Simulation summary

MnFeAl2 (space group I4/mmm) by DFT (r2SCAN) → number of 3d electrons per manganese atom in filled states 5.8, centroid of the occupied Mn 3d PDOS (EF = 0) -2.46 eV, number of 3d electrons per iron atom in filled states 6.8, centroid of the occupied Fe 3d PDOS (EF = 0) -2.48 eV, number of 3p electrons per aluminum atom in filled states 2.5, centroid of the occupied Al 3p PDOS (EF = 0) -3.86 eV
RbKB2Br8 (space group R-3) by r2SCAN+rVV10 → number of 4p electrons per rubidium atom in filled states 6.0, DOS-weighted average of E − E_VBM over occupied Rb 4p states -9.11 eV, number of 3p electrons per potassium atom in filled states 6.0, DOS-weighted average of E − E_VBM over occupied K 3p states -12.21 eV, number of 2p electrons per boron atom in filled states 2.2, number of 4p electrons per bromine atom in filled states 5.3
La2CuZn (space group Fm-3m) by DFT (r2SCAN) → number of 3d electrons per zinc atom in filled states 9.9, centroid of the occupied Zn 3d PDOS (EF = 0) -7.26 eV
NbRhAs (space group Pnma) by DFT (r2SCAN) → number of 4d electrons per niobium atom in filled states 4.3, centroid of the occupied Nb 4d PDOS (EF = 0) -2.91 eV, number of 4d electrons per rhodium atom in filled states 8.3, centroid of the occupied Rh 4d PDOS (EF = 0) -3.45 eV, number of 4s electrons per arsenic atom in filled states 1.4, centroid of the occupied As 4s PDOS (EF = 0) -13.08 eV
LaMgGa3 (space group Cmcm) by DFT (r2SCAN) → number of 5d electrons per lanthanum atom in filled states 2.1, centroid of the occupied La 5d PDOS (EF = 0) -1.97 eV, number of 4f electrons per lanthanum atom in filled states 0.1, centroid of the occupied La 4f PDOS (EF = 0) -1.49 eV, number of 4s electrons per gallium atom in filled states 1.1, centroid of the occupied Ga 4s PDOS (EF = 0) -6.52 eV
Ti4Fe3Cu (space group P4/mmm) by DFT (r2SCAN) → number of 3d electrons per titanium atom in filled states 2.9, centroid of the occupied Ti 3d PDOS (EF = 0) -2.01 eV, number of 3d electrons per iron atom in filled states 6.9, centroid of the occupied Fe 3d PDOS (EF = 0) -1.92 eV, number of 3d electrons per copper atom in filled states 9.6, centroid of the occupied Cu 3d PDOS (EF = 0) -3.50 eV
In2HfS3 (space group P21/m) by r2SCAN+rVV10 → number of 5s electrons per indium atom in filled states 1.6, centroid of the occupied In 5s PDOS (EF = 0) -3.92 eV, number of 5p electrons per indium atom in filled states 1.2, number of 5d electrons per hafnium atom in filled states 2.6, number of 3p electrons per sulfur atom in filled states 4.6, centroid of the occupied S 3p PDOS (EF = 0) -3.81 eV
Ag6AsCl12 (space group R-3) by r2SCAN+rVV10 → number of 4d electrons per silver atom in filled states 9.7, centroid of the occupied Ag 4d PDOS (EF = 0) -2.82 eV, number of 4s electrons per arsenic atom in filled states 1.9, centroid of the occupied As 4s PDOS (EF = 0) -9.65 eV, number of 4p electrons per arsenic atom in filled states 2.2, number of 3p electrons per chlorine atom in filled states 5.5
C11H10N2O (space group Cc) by r2SCAN+rVV10 → number of 2p electrons per carbon atom in filled states 2.8, DOS-weighted average of E − E_VBM over occupied C 2p states -4.72 eV, number of 1s electrons per hydrogen atom in filled states 0.7, DOS-weighted average of E − E_VBM over occupied H 1s states -5.69 eV, number of 2p electrons per oxygen atom in filled states 4.7, DOS-weighted average of E − E_VBM over occupied O 2p states -2.79 eV
La4AuGa (space group P21/m) by DFT (r2SCAN) → number of 5d electrons per lanthanum atom in filled states 2.3, centroid of the occupied La 5d PDOS (EF = 0) -1.33 eV, number of 4f electrons per lanthanum atom in filled states 0.1, centroid of the occupied La 4f PDOS (EF = 0) -1.10 eV, number of 5d electrons per gold atom in filled states 9.5, centroid of the occupied Au 5d PDOS (EF = 0) -4.85 eV
ordered Hf0.5Ti0.5FeRhAl (space group P-4m2) by DFT (r2SCAN) → number of 5d electrons per hafnium atom in filled states 3.1, DOS-weighted average of E − E_VBM over occupied Hf 5d states -3.10 eV, number of 3d electrons per titanium atom in filled states 2.8, DOS-weighted average of E − E_VBM over occupied Ti 3d states -2.44 eV, number of 3d electrons per iron atom in filled states 7.0, DOS-weighted average of E − E_VBM over occupied Fe 3d states -1.43 eV
Ba3CaRuO6 (space group R-3c) by DFT (r2SCAN) → number of 5p electrons per barium atom in filled states 5.8, DOS-weighted average of E − E_VBM over occupied Ba 5p states -12.52 eV, number of 4d electrons per ruthenium atom in filled states 5.9, DOS-weighted average of E − E_VBM over occupied Ru 4d states -3.87 eV, number of 2p electrons per oxygen atom in filled states 5.1, DOS-weighted average of E − E_VBM over occupied O 2p states -3.40 eV
La4Cu3Zn (space group Pmm2) by DFT (r2SCAN) → number of 3d electrons per zinc atom in filled states 9.9, centroid of the occupied Zn 3d PDOS (EF = 0) -7.22 eV
YBiMoO6 (space group P-31c) by DFT (r2SCAN) → number of 4d electrons per molybdenum atom in filled states 3.3, DOS-weighted average of E − E_VBM over occupied Mo 4d states -5.16 eV, number of 2p electrons per oxygen atom in filled states 4.9, DOS-weighted average of E − E_VBM over occupied O 2p states -3.18 eV
Ag8Se2S (space group Cm) by DFT (r2SCAN) → number of 4d electrons per silver atom in filled states 9.8, DOS-weighted average of E − E_VBM over occupied Ag 4d states -4.40 eV, number of 4p electrons per selenium atom in filled states 4.8, DOS-weighted average of E − E_VBM over occupied Se 4p states -3.31 eV, number of 3p electrons per sulfur atom in filled states 4.9, DOS-weighted average of E − E_VBM over occupied S 3p states -3.39 eV
Ti4ZnSnN2 (space group P-6m2) by DFT (r2SCAN) → number of 3d electrons per titanium atom in filled states 2.8, centroid of the occupied Ti 3d PDOS (EF = 0) -2.54 eV, number of 3d electrons per zinc atom in filled states 9.9, centroid of the occupied Zn 3d PDOS (EF = 0) -6.96 eV, number of 5s electrons per tin atom in filled states 1.4, centroid of the occupied Sn 5s PDOS (EF = 0) -8.22 eV